First-principles data

At the PBEsol level, the point defect C_{O} in akimotoite (MgO3Si) (1-in-42 replacement) (remark: doubtful: the cell isn't fully relaxed) shows a total spin magnetic moment of the cell of 2 Bohr magnetons and a maximum local spin moment of 0.918 Bohr magnetons.